* CH2CH2OH adsorbed on Mo(110) precovered with 2.3 acac per nm², 1.75 nm² cell, acac: acetylacetonate: rev-vdW-DF2 (remark: the layer has a lower arrangement that the search missed) shortest bond from adsorbate C to surface Mo 2.38 Å, shortest bond from adsorbate H to surface Mo 2.17 Å, shortest bond from adsorbate O to surface Mo 2.23 Å, longest C-H bond length within the adsorbate 1.13 Å, C-C bond length within the adsorbate 1.52 Å, C-O bond length within the adsorbate 1.47 Å